Relaxed structures from a DFT study of interstitial Be at the 30° Shockley partial in Si (Fd-3m)

They can include metastable forms and reference structures, such as a clean host or a free molecule. Learned potentials proposed many of the starting structures, and made any amorphous part.

The defect in the dipole's cell (BeSi576), relaxed in r2SCAN:
577
Lattice="20.5541 -18.8822 0.9265 19.5229 18.8822 -0.7957 0 0 15.3992" pbc="T T T"
Si 11.992 9.031 -0.315
Si 27.567 9.823 -0.26
Si 25.382 6.668 -0.172
Si 25.362 9.018 -0.181
Si 14.232 9.811 -0.199
Si 14.258 12.179 -0.177
Si 16.55 3.532 -0.082
Si 23.227 3.529 -0.066
Si 16.499 5.888 -0.148
Si 23.172 5.882 -0.122
Si 18.725 6.667 -0.12
Si 18.706 9.023 -0.135
Si 20.93 9.806 -0.131
Si 20.939 12.162 -0.102
Si 23.159 12.948 -0.128
Si 16.501 12.952 -0.112
Si 23.194 15.305 -0.063
Si 21.019 2.74 -0.042
Si 16.559 15.312 -0.037
Si 18.801 16.106 -0.013
Si 12.378 -0.411 0.143
Si 18.913 -0.398 0.085
Si 14.55 0.389 0.071
Si 21.118 0.386 0.066
Si 12.422 -2.779 0.268
Si 25.755 -2.739 0.255
Si 28.09 -6.656 0.404
Si 10.288 -6.036 0.438
Si 10.284 -3.727 0.438
Si 30.336 -3.445 0.441
Si 30.326 -5.836 0.504
Si 8.048 -6.727 0.559
Si 30.762 0.609 0.605
Si 5.877 -2.772 0.674
Si 32.606 -2.719 0.819
Si 5.952 -0.391 0.851
Si 3.788 0.41 0.944
Si 39.547 -0.408 1.08
Si 37.354 0.395 1.132
Si 32.839 -0.372 1.23
Si 4.064 2.764 1.165
Si 6.332 3.531 1.245
Si 6.376 5.896 1.321
Si 33.13 3.593 1.413
Si 33.128 5.936 1.472
Si 8.625 6.65 1.52
Si 30.927 2.83 1.586
Si 28.698 6.717 1.613
Si 28.687 9.055 1.639
Si 10.875 9.844 1.582
Si 9.185 -0.625 1.72
Si 10.949 2.695 1.683
Si 13.135 5.88 1.683
Si 26.505 5.891 1.741
Si 15.356 9.031 1.74
Si 13.173 3.517 1.764
Si 26.554 3.537 1.794
Si 19.842 5.88 1.814
Si 15.366 6.669 1.761
Si 22.059 6.663 1.804
Si 22.038 9.016 1.79
Si 17.589 9.809 1.786
Si 24.254 9.798 1.753
Si 24.254 12.147 1.778
Si 17.607 12.168 1.816
Si 19.837 12.952 1.832
Si 28.931 -0.37 1.933
Si 17.679 2.743 1.866
Si 24.352 2.744 1.858
Si 19.897 3.526 1.872
Si 19.887 15.31 1.904
Si 22.113 16.106 1.886
Si 15.596 -0.4 2.044
Si 22.266 -0.401 1.987
Si 11.245 0.368 2.039
Si 17.801 0.391 2.007
Si 24.468 0.39 1.95
Si 17.961 -16.117 2.1
Si 20.188 -15.32 2.083
Si 20.177 -3.537 2.116
Si 15.725 -2.754 2.131
Si 22.394 -2.754 2.122
Si 20.239 -12.962 2.153
Si 15.818 -12.164 2.201
Si 22.469 -12.176 2.17
Si 15.819 -9.814 2.229
Si 22.488 -9.816 2.199
Si 18.035 -9.029 2.194
Si 24.722 -9.035 2.246
Si 18.014 -6.675 2.181
Si 24.715 -6.67 2.224
Si 13.57 -5.907 2.245
Si 20.231 -5.891 2.172
Si 13.527 -3.553 2.195
Si 26.914 -3.509 2.219
Si 26.948 -5.877 2.301
Si 9.169 -2.885 2.33
Si 29.154 -2.703 2.306
Si 29.2 -9.849 2.404
Si 11.387 -9.067 2.35
Si 11.375 -6.729 2.373
Si 31.448 -6.655 2.467
Si 6.942 -5.957 2.502
Si 6.961 -3.618 2.548
Si 33.696 -5.899 2.663
Si 33.741 -3.532 2.742
Si 7.256 0.366 2.699
Si 36.006 -2.771 2.819
Be 30.885 0.667 2.753
Si 2.718 -0.407 2.863
Si 0.529 0.399 2.916
Si 36.229 -0.41 3.034
Si 34.044 0.398 3.161
Si 7.477 2.707 3.153
Si 34.178 2.772 3.316
Si 32.03 6.702 3.421
Si 9.747 3.434 3.539
Si 9.752 5.826 3.479
Si 29.805 5.962 3.517
Si 11.992 9.032 3.535
Si 29.823 3.63 3.554
Si 11.987 6.651 3.58
Si 27.581 9.811 3.587
Si 14.317 2.736 3.731
Si 27.66 2.759 3.724
Si 16.494 5.884 3.702
Si 23.182 5.881 3.726
Si 18.72 6.665 3.73
Si 25.394 6.67 3.674
Si 18.706 9.022 3.713
Si 25.369 9.021 3.666
Si 14.23 9.817 3.652
Si 20.93 9.806 3.718
Si 14.251 12.187 3.676
Si 20.945 12.164 3.745
Si 23.167 12.95 3.718
Si 16.494 12.957 3.741
Si 21.028 2.741 3.805
Si 16.543 3.526 3.77
Si 23.237 3.527 3.78
Si 16.546 15.317 3.819
Si 23.215 15.308 3.782
Si 18.786 16.107 3.841
Si 18.952 -0.397 3.924
Si 25.569 -0.396 3.895
Si 21.156 0.388 3.905
Si 27.766 0.402 3.855
Si 21.275 -16.115 3.999
Si 16.872 -15.318 4.049
Si 23.517 -15.321 4.024
Si 19.055 -2.751 4.03
Si 12.225 -0.429 4.049
Si 14.438 0.386 3.951
Si 16.91 -12.961 4.112
Si 23.575 -12.961 4.098
Si 19.132 -12.174 4.086
Si 19.143 -9.817 4.116
Si 21.368 -9.033 4.12
Si 21.351 -6.676 4.105
Si 16.901 -5.895 4.107
Si 23.578 -5.896 4.133
Si 16.847 -3.542 4.055
Si 23.529 -3.539 4.067
Si 12.415 -2.775 4.125
Si 25.752 -2.743 4.107
Si 25.817 -12.186 4.163
Si 12.507 -9.846 4.243
Si 25.844 -9.818 4.185
Si 14.711 -9.035 4.165
Si 14.691 -6.685 4.157
Si 28.084 -9.036 4.301
Si 28.093 -6.655 4.255
Si 10.245 -5.916 4.294
Si 10.225 -3.555 4.301
Si 30.348 -3.446 4.303
Si 8.045 -6.725 4.41
Si 30.331 -5.836 4.357
Si 5.918 -2.792 4.515
Si 6.132 -0.43 4.638
Si 32.629 -2.729 4.671
Si 3.925 0.392 4.747
Si 30.892 0.602 4.939
Si 39.478 -0.406 4.95
Si 37.279 0.396 5.012
Si 4.083 2.756 5.004
Si 32.964 -0.403 5.089
Si 6.346 3.521 5.079
Si 6.385 5.889 5.162
Si 33.126 3.612 5.274
Si 33.136 5.948 5.332
Si 30.927 2.871 5.449
Si 8.63 6.648 5.365
Si 10.875 9.844 5.433
Si 10.922 2.681 5.547
Si 13.126 5.87 5.536
Si 28.709 6.692 5.485
Si 28.694 9.037 5.493
Si 13.158 3.502 5.618
Si 26.548 3.541 5.649
Si 26.505 5.892 5.594
Si 15.36 6.662 5.611
Si 22.061 6.662 5.649
Si 15.354 9.026 5.586
Si 22.037 9.015 5.638
Si 17.588 9.805 5.634
Si 24.253 9.795 5.601
Si 24.25 12.144 5.631
Si 17.684 2.744 5.711
Si 24.35 2.742 5.712
Si 19.9 3.526 5.717
Si 19.845 5.881 5.66
Si 17.61 12.165 5.66
Si 19.84 12.952 5.677
Si 19.894 15.31 5.745
Si 22.122 16.107 5.725
Si 15.629 -0.402 5.849
Si 28.942 -0.375 5.779
Si 17.824 0.392 5.827
Si 24.466 0.388 5.822
Si 20.178 -15.32 5.937
Si 22.262 -0.402 5.85
Si 17.948 -16.118 5.958
Si 20.232 -12.962 6.005
Si 22.462 -12.175 6.022
Si 22.484 -9.816 6.049
Si 18.037 -9.026 6.046
Si 18.014 -6.673 6.035
Si 20.231 -5.891 6.024
Si 13.533 -3.558 6.042
Si 20.176 -3.536 5.967
Si 15.729 -2.756 5.971
Si 22.394 -2.754 5.973
Si 11.089 0.349 5.989
Si 15.823 -12.157 6.053
Si 15.822 -9.808 6.082
Si 24.718 -9.036 6.098
Si 24.712 -6.673 6.074
Si 13.575 -5.911 6.086
Si 26.912 -3.518 6.071
Si 11.389 -9.074 6.172
Si 11.378 -6.736 6.172
Si 26.945 -5.883 6.151
Si 29.146 -2.705 6.156
Si 29.201 -9.85 6.253
Si 31.446 -6.655 6.323
Si 9.143 -2.874 6.307
Si 6.936 -5.959 6.356
Si 6.943 -3.622 6.426
Si 33.692 -5.896 6.525
Si 33.733 -3.527 6.61
Si 35.998 -2.766 6.683
Si 2.771 -0.404 6.654
Si 0.576 0.398 6.718
Si 7.093 0.395 6.651
Si 36.173 -0.405 6.944
Si 9.142 -0.622 6.962
Si 7.449 2.725 7.022
Si 33.975 0.412 7.072
Si 34.165 2.778 7.176
Si 9.745 5.832 7.333
Si 32.027 6.719 7.278
Si 9.732 3.443 7.394
Si 29.84 3.578 7.42
Si 29.821 5.926 7.398
Si 11.984 6.651 7.431
Si 11.992 9.031 7.385
Si 27.571 9.813 7.426
Si 25.385 6.667 7.524
Si 25.364 9.016 7.515
Si 14.233 9.81 7.5
Si 14.259 12.177 7.523
Si 14.33 2.736 7.576
Si 27.658 2.765 7.575
Si 16.55 3.532 7.616
Si 23.229 3.527 7.629
Si 16.499 5.888 7.55
Si 23.175 5.88 7.574
Si 18.725 6.667 7.578
Si 18.707 9.023 7.562
Si 20.93 9.806 7.567
Si 20.94 12.162 7.595
Si 23.159 12.948 7.569
Si 16.502 12.951 7.587
Si 23.194 15.304 7.634
Si 25.61 -0.398 7.75
Si 27.81 0.415 7.683
Si 21.02 2.739 7.654
Si 16.562 15.31 7.662
Si 18.804 16.105 7.686
Si 21.286 -16.116 7.84
Si 12.378 -0.412 7.842
Si 18.917 -0.398 7.779
Si 14.549 0.389 7.769
Si 21.124 0.385 7.756
Si 16.864 -15.318 7.905
Si 23.527 -15.324 7.863
Si 23.579 -12.964 7.94
Si 19.13 -12.174 7.939
Si 16.84 -3.537 7.906
Si 23.529 -3.537 7.917
Si 19.049 -2.751 7.88
Si 16.908 -12.96 7.966
Si 25.822 -12.193 8.007
Si 19.144 -9.817 7.966
Si 25.844 -9.824 8.033
Si 14.707 -9.033 8.017
Si 21.368 -9.033 7.971
Si 14.682 -6.683 8.01
Si 21.353 -6.676 7.955
Si 16.893 -5.891 7.959
Si 23.579 -5.895 7.984
Si 12.421 -2.78 7.967
Si 25.754 -2.748 7.959
Si 12.493 -9.818 8.097
Si 28.087 -6.66 8.107
Si 10.288 -6.038 8.135
Si 10.284 -3.729 8.136
Si 28.082 -9.04 8.151
Si 30.323 -5.838 8.211
Si 30.329 -3.449 8.158
Si 8.05 -6.735 8.25
Si 5.877 -2.772 8.37
Si 32.599 -2.714 8.535
Si 5.952 -0.391 8.546
Si 3.788 0.41 8.637
Si 39.56 -0.41 8.773
Si 37.373 0.396 8.827
Si 4.064 2.765 8.863
Si 6.332 3.531 8.944
Si 32.821 -0.374 8.994
Si 6.376 5.895 9.02
Si 33.116 3.608 9.139
Si 33.133 5.947 9.182
Si 8.625 6.649 9.22
Si 28.692 6.732 9.315
Si 28.684 9.066 9.335
Si 10.876 9.841 9.283
Si 9.184 -0.625 9.418
Si 10.949 2.694 9.382
Si 30.907 2.881 9.368
Si 13.136 5.88 9.382
Si 26.501 5.898 9.443
Si 15.358 9.029 9.438
Si 13.173 3.516 9.464
Si 26.543 3.546 9.499
Si 19.842 5.88 9.511
Si 15.367 6.667 9.46
Si 22.06 6.663 9.5
Si 22.038 9.016 9.488
Si 17.591 9.807 9.485
Si 24.254 9.798 9.45
Si 24.254 12.147 9.475
Si 17.61 12.165 9.513
Si 19.839 12.951 9.53
Si 24.456 0.391 9.649
Si 17.68 2.744 9.564
Si 24.345 2.745 9.559
Si 19.898 3.526 9.569
Si 19.891 15.308 9.602
Si 22.116 16.105 9.584
Si 15.597 -0.4 9.742
Si 22.257 -0.402 9.682
Si 28.829 -0.375 9.666
Si 11.244 0.367 9.738
Si 17.802 0.391 9.702
Si 17.967 -16.116 9.8
Si 20.192 -15.319 9.781
Si 20.175 -3.536 9.815
Si 15.725 -2.754 9.829
Si 22.391 -2.754 9.821
Si 20.24 -12.962 9.852
Si 15.821 -12.157 9.906
Si 22.469 -12.178 9.869
Si 15.821 -9.808 9.931
Si 22.486 -9.819 9.899
Si 18.037 -9.026 9.894
Si 24.718 -9.039 9.946
Si 18.014 -6.674 9.881
Si 24.708 -6.677 9.925
Si 13.57 -5.905 9.944
Si 20.231 -5.891 9.872
Si 13.527 -3.552 9.893
Si 26.9 -3.525 9.925
Si 26.939 -5.889 10.004
Si 9.169 -2.885 10.028
Si 29.125 -2.703 10.011
Si 30.893 0.622 9.975
Si 29.2 -9.85 10.105
Si 11.386 -9.063 10.05
Si 11.375 -6.726 10.072
Si 31.451 -6.659 10.169
Si 6.942 -5.957 10.194
Si 6.96 -3.619 10.244
Si 33.7 -5.904 10.364
Si 33.745 -3.539 10.44
Si 7.253 0.365 10.398
Si 36.015 -2.775 10.519
Si 2.729 -0.408 10.558
Si 0.544 0.399 10.609
Si 36.29 -0.42 10.739
Si 34.123 0.379 10.843
Si 7.476 2.706 10.852
Si 34.199 2.761 11.013
Si 32.026 6.716 11.126
Si 9.747 3.433 11.238
Si 9.752 5.825 11.179
Si 29.784 6.029 11.242
Si 11.993 9.029 11.235
Si 29.79 3.721 11.254
Si 11.988 6.648 11.28
Si 27.575 9.825 11.283
Si 14.318 2.736 11.43
Si 27.652 2.765 11.421
Si 16.495 5.884 11.402
Si 23.178 5.884 11.425
Si 18.721 6.664 11.429
Si 25.388 6.675 11.375
Si 18.707 9.022 11.413
Si 25.366 9.026 11.367
Si 14.232 9.812 11.351
Si 20.931 9.806 11.417
Si 14.256 12.181 11.375
Si 20.946 12.163 11.445
Si 23.169 12.949 11.418
Si 16.499 12.95 11.44
Si 21.024 2.742 11.505
Si 16.544 3.526 11.469
Si 23.231 3.53 11.48
Si 16.554 15.308 11.515
Si 23.216 15.307 11.482
Si 18.793 16.104 11.539
Si 18.948 -0.396 11.622
Si 25.512 -0.399 11.614
Si 14.439 0.386 11.65
Si 21.149 0.389 11.603
Si 27.685 0.396 11.551
Si 21.281 -16.115 11.697
Si 16.883 -15.315 11.747
Si 23.521 -15.32 11.723
Si 19.054 -2.75 11.73
Si 12.226 -0.428 11.748
Si 16.917 -12.959 11.812
Si 23.577 -12.961 11.797
Si 19.136 -12.172 11.786
Si 19.145 -9.816 11.816
Si 21.368 -9.033 11.82
Si 21.349 -6.677 11.806
Si 16.902 -5.892 11.807
Si 23.574 -5.898 11.834
Si 16.847 -3.54 11.755
Si 23.521 -3.542 11.768
Si 12.415 -2.774 11.824
Si 25.739 -2.745 11.809
Si 25.818 -12.186 11.863
Si 12.508 -9.834 11.946
Si 25.843 -9.818 11.885
Si 14.712 -9.028 11.866
Si 14.692 -6.68 11.857
Si 28.083 -9.037 12.002
Si 28.091 -6.657 11.956
Si 10.244 -5.913 11.993
Si 10.225 -3.552 12.001
Si 30.343 -3.449 11.997
Si 8.042 -6.715 12.107
Si 30.33 -5.838 12.054
Si 5.919 -2.794 12.214
Si 6.132 -0.431 12.339
Si 32.629 -2.733 12.361
Si 3.925 0.391 12.449
Si 30.927 0.619 12.434
Si 39.514 -0.41 12.649
Si 32.981 -0.404 12.742
Si 37.33 0.397 12.704
Si 4.083 2.756 12.705
Si 6.346 3.52 12.779
Si 6.385 5.889 12.862
Si 33.132 3.61 12.957
Si 33.139 5.948 13.026
Si 30.927 2.874 13.088
Si 8.631 6.648 13.065
Si 10.876 9.843 13.132
Si 10.922 2.681 13.247
Si 13.126 5.869 13.236
Si 28.683 6.744 13.19
Si 28.681 9.075 13.199
Si 13.158 3.501 13.318
Si 26.543 3.544 13.346
Si 26.496 5.899 13.296
Si 15.361 6.661 13.311
Si 22.06 6.663 13.35
Si 15.356 9.024 13.287
Si 22.036 9.016 13.339
Si 17.59 9.804 13.335
Si 24.252 9.797 13.303
Si 24.249 12.145 13.332
Si 28.976 -0.345 13.407
Si 17.683 2.745 13.412
Si 24.343 2.747 13.414
Si 19.899 3.527 13.419
Si 19.844 5.881 13.361
Si 17.611 12.164 13.362
Si 19.841 12.951 13.378
Si 19.895 15.309 13.446
Si 22.123 16.107 13.426
Si 15.629 -0.4 13.549
Si 17.824 0.393 13.528
Si 24.43 0.393 13.531
Si 20.189 -15.317 13.635
Si 22.238 -0.402 13.556
Si 17.964 -16.116 13.652
Si 20.238 -12.96 13.704
Si 22.467 -12.172 13.722
Si 22.487 -9.812 13.749
Si 18.038 -9.025 13.745
Si 18.013 -6.673 13.735
Si 20.23 -5.891 13.724
Si 13.533 -3.555 13.742
Si 20.174 -3.537 13.668
Si 15.73 -2.754 13.672
Si 22.389 -2.754 13.675
Si 11.089 0.348 13.689
Si 15.825 -12.155 13.75
Si 15.822 -9.806 13.781
Si 24.721 -9.031 13.797
Si 24.715 -6.667 13.774
Si 13.575 -5.907 13.786
Si 26.949 -5.872 13.849
Si 26.917 -3.502 13.767
Si 29.152 -2.679 13.841
Si 11.386 -9.065 13.874
Si 11.378 -6.729 13.873
Si 29.202 -9.851 13.953
Si 31.448 -6.656 14.018
Si 9.143 -2.874 14.008
Si 6.935 -5.958 14.058
Si 6.943 -3.621 14.128
Si 33.696 -5.9 14.219
Si 33.739 -3.532 14.298
Si 36.005 -2.772 14.373
Si 2.776 -0.405 14.361
Si 0.581 0.397 14.428
Si 7.092 0.394 14.353
Si 36.214 -0.412 14.613
Si 9.142 -0.621 14.664
Si 34.025 0.397 14.725
Si 7.448 2.724 14.723
Si 34.178 2.767 14.854
Si 9.745 5.831 15.033
Si 32.026 6.722 14.968
Si 9.732 3.443 15.095
Si 29.836 3.607 15.072
Si 29.813 5.953 15.071
Si 11.984 6.651 15.131
Si 27.818 0.402 15.346
Si 14.33 2.736 15.277
Si 27.667 2.76 15.263
Si 25.601 -0.391 15.438
Si 21.288 -16.116 15.543
Si 16.872 -15.318 15.596
Si 23.529 -15.323 15.564
Si 23.581 -12.963 15.641
Si 19.133 -12.174 15.637
Si 16.84 -3.537 15.607
Si 23.531 -3.535 15.617
Si 19.048 -2.751 15.582
Si 16.911 -12.961 15.661
Si 25.823 -12.192 15.707
Si 19.146 -9.817 15.666
Si 25.845 -9.822 15.732
Si 14.708 -9.031 15.715
Si 21.37 -9.032 15.671
Si 14.682 -6.682 15.71
Si 21.354 -6.674 15.655
Si 16.893 -5.891 15.659
Si 23.581 -5.892 15.683
Si 12.495 -9.815 15.794
Si 28.084 -9.038 15.85
